Calculated properties

crystal	method	nearest neighbours (Li–N) [Å]
beta-lithium nitride	DFT-r2SCAN	2.03